DFT results

We ran TM on the (11-20) surface of NaCd4P3 [R-3m] (10.8 Å film) and found that its IP is 4.62 eV.
When the (010) surface plane of monoclinic Ga2La3Rh4 [C2/m, #12] (4.2 Å film) is calculated with r2SCAN, the mean nearest-neighbour (NN) spacing is 2.506 Å, the distance between the top and bottom atomic planes of the slab is 2.765 Å and the min. internuclear distance is 2.390 Å.
When the (010) surface plane of monoclinic Fe5Ni [C2/m, #12] (10.9 Å film) is calculated with HSE06 (remark: not the ground state; doubtful), the vacuum work function is 3.52 eV.
When a neutral Sr interstitial in Sr2HfIrO6 [C2/m] (30-atom cell) is calculated with r²SCAN+rVV10, the density of states within about 0.4 eV of the Fermi energy is 0.267 states/eV per atom, the spin polarisation near the Fermi level is -28.55 %, the total magnetization of the cell is 0.990 μB and the max. atomic spin moment m_s is 0.260 μB.
We ran r²SCAN+rVV10 on substitutional Co on the Ni site (Co_Ni) (11-fold site) in orthorhombic NiV [Pnma, #62] (1 in 16) and found that its substitution energy E_sub is 0.10 eV.
When the (10-10) surface plane of trigonal CoIr [P-3m1, #164] (6.9 Å film) is calculated with PBEsol+DMFT, the largest screened d-shell local moment in the paramagnetic phase is 1.221 μB, the largest unscreened (instantaneous) d-shell local moment is 1.769 μB and the quasiparticle mass renormalisation is 2.442.
When Al2ScCd [I4/mmm] is calculated with r2SCAN, the cell volume per atom is 18.6 Å3/atom.
We ran r2SCAN on substitutional Bi on the Pb site (Bi_Pb) (site 3 of 3) in monoclinic Pb3S4SeSn2 [C2, #5] (1 in 15) and found that its theoretical gap between the highest occupied and lowest unoccupied levels is 0.000 eV.
When substitutional Mo on the Zr site (Mo_Zr) in hexagonal S3Sc2Zr [P6_3/mmc, #194] (1 in 6) is calculated with PBEsol, the substitution energy E_sub is 3.30 eV.
We ran r²SCAN+rVV10 on the (110) surface plane of tetragonal Ca2SrZn3 [P4/mmm, #123] (10.4 Å film) and found that its γ_surf is 0.78 J m⁻².
When the neutral Si vacancy (V_Si) (site 1 of 9) in monoclinic ordered Ge0.4375Si0.5625 [Cm, #8] (48-atom cell) is calculated with LDA (remark: doubtful: the moment doesn't fit the electron count, so bands are partly filled on this k-mesh), the total magnetization of the cell is 0.500 μB and the max. atomic spin moment m_s is 0.269 μB.
We ran vdW-DF-cx on the (010) surface plane of monoclinic Hf2N6ScZr3 [C2/m, #12] (14.4 Å film) (remark: doubtful: it includes the strain energy of another functional's geometry) and found that its γ_surf is 3.40 J m⁻².
When substitutional Se on the O site (Se_O) (3-fold site) in monoclinic K2Li2O4Rh [C2/m, #12] (1 in 16) is calculated with BLYP (remark: doubtful: it includes the strain energy of another functional's geometry), the substitution energy E_sub is 2.86 eV.
When substitutional As on the Ge site (As_Ge) (site 3 of 3) in orthorhombic ordered SrSi0.25Ge0.75 [Pmm2, #25] (1 in 12) is calculated with PBEsol, the substitution energy E_sub is -0.39 eV.
When a freestanding sheet of monoclinic InSbSe [Pm, #6] (4 layers) is calculated with HSE06+D3 (remark: doubtful), the E_vac − E_CBM is 3.53 eV.
We ran LDA on substitutional S on the As site (S_As) (site 4 of 6) in trigonal Al4As6BIn [P3m1, #156] (1 in 24) (remark: doubtful: it includes the strain energy of another functional's geometry) and found that its substitution energy E_sub is -0.13 eV.
When V substituting for Ti in Ti2In5 [P4/mbm] (1 in 8) is calculated with HSE06, the density of states within about 0.4 eV of the Fermi energy is 0.452 states/eV per atom.
When trigonal Co5Rh3Ru4 [P3m1, #156] is calculated with PET-OMat-S (machine-learned potential), the E_form is 0.09 eV per atom.
We ran PBEsol on Mg substituting for Cu in KCuH2 [C2/m] (1 in 8) and found that its a-axis length is 11.31 Å, its b is 4.694 Å, its unit cell dimension c is 5.670 Å, its average distance from the impurity site to the 4 nearest atoms is 1.938 Å and its per-atom volume change ΔV/V_0 is 5.469 %.
We ran SevenNet-l3i5 (machine-learned potential) on Mn substituting for Al (site 1 of 3) in TiAl2 [Cmmm] (1 in 24) and found that its substitution energy E_sub is 0.51 eV.
We ran HSE06 on the (10-10) surface plane of β-Cr2N [P-31m, #162] (16.3 Å film) and found that its vacuum work function is 4.34 eV. Experiment gives Cr2N (P-31m) a work function of 3.45 eV (film, ion-plasma coating, glow-discharge cleaned, contact potential difference).
We ran r2SCAN on substitutional In on the Ge site (In_Ge) in monoclinic GeSb2Ti5 [C2/c, #15] (1 in 4) and found that its a-axis length is 11.67 Å, its b is 10.44 Å, its unit cell dimension c is 5.233 Å, its average distance from the impurity site to the 10 nearest atoms is 2.774 Å and its per-atom volume change ΔV/V_0 is 1.565 %.
We ran MACE-MPA-0 (machine-learned potential) on neutral antisite Cr on the W sublattice (Cr_W) in tetragonal Cr2NPtW [P4/mmm, #123] (40-atom cell, from the pure elements) and found that its formation energy E_f is -0.12 eV.
We ran PBEsol on trigonal Ti5V7 [P-3m1, #164] (remark: without LO-TO splitting) and found that its highest optical phonon frequency at Γ is 307 1/cm.